DFT results

Compound & Symmetry & Case & Functional & Result & experimental value \\
\hline
BaRu2O6 & P-31m & - & the RPA on formation and cohesion (on r²SCAN's orbitals) & cohesive energy E_coh from ACFDT-RPA 4.77 eV atom⁻¹; formation energy from exact exchange plus RPA correlation (EXX+RPA) -1.48 eV atom⁻¹ & - \\
calcium rhodium arsenide CaRh5As3 & Cmcm & - & r2SCAN & total magnetic moment per atom 0.00 μ_B/atom & - \\
AgCd2AlSe4 & I-42m & (102) surface & r2SCAN & surface energy 0.41 J/m^2 & - \\
PtSi3P2 & P1 & - & G0W0@HSE06 & smallest direct quasiparticle gap from G0W0 on top of HSE06 1.83 eV; Eg^dir − Eg (HSE06+G0W0) 0.64 eV & - \\
Rb2SiS3 & C2/m & - & r²SCAN+rVV10 & crystal density 2.82 g cm⁻³; formation energy with respect to competing phases -40 meV per atom; cohesive energy 3.94 eV atom⁻¹ & - \\
HfWSi & Pnma & - & r2SCAN & average volume per atom 16.4 Å³/atom & - \\
lanthanum yttrium oxide La3YO6 & Cm & - & r2SCAN & B0 131 GPa & - \\
intermetallic Ti2MnCu(110) & Fm-3m & ISPIN = 1 & r2SCAN & electron work function 4.26 eV & - \\
Ba(SH)2 & P-3m1 & - & diffusion Monte Carlo on cohesion (with LDA's fixed nodes) & atomisation energy per atom calculated with diffusion QMC 3.56 eV atom⁻¹ & - \\
CuInSiS4 & I-4 & - & HSE06 & computed band gap 2.72 eV & - \\
cadmium phosphide CdP2 & I4_122 & - & r²SCAN+rVV10 & crystal density 4.38 g cm⁻³; cohesive energy 2.97 eV atom⁻¹ & CdP2 (tetragonal): density 4.19 g/cm³ \\
tantalum vanadium oxide Ta2VO6 & P4_2/mnm & - & HSE06 & formation enthalpy -2.90 eV atom⁻¹ & - \\